Simulation summary

| compound | symmetry | case | theory | result |
|---|---|---|---|---|
| cubic ordered InSb₀.₇₅As₀.₂₅ | P4̄3m, #215 | - | MACE-MPA-0 (machine-learned potential) | volume 34.5 Å^3/atom |
| tetragonal lithium aluminum silicide LiAlSi | P4/nmm, #129 | Si_Al⁰ center, 24-atom supercell | r2SCAN | mean outward relaxation of the nearest neighbours around the defect -0.005 Å; largest host-atom relaxation distance 0.085 Å |
| chalcopyrite As₂MgSn | - | V_As⁰ center, 32-atom supercell | r2SCAN | maximum atom-resolved spin moment 0.119 μ_B |
| orthorhombic CN₃Ti₄ | Pmmm, #47 | Cl_N center (site 2 of 2), 16.7% Cl substitution | LDA | density of states N(E) averaged over approximately EF ± 0.4 eV 0.419 states/eV per atom |